Calculated properties

Compound	Symmetry	System	Theory	Remark	Highest Γ-point phonon frequency [cm⁻¹]
Ge4SF6	R3, no. 146	external pressure of 3 GPa	SevenNet-l3i5+D3(BJ) (machine-learned potential)	doubtful: it relaxed to a cell whose proportions differ from the given one's by over 8%; without LO-TO splitting	410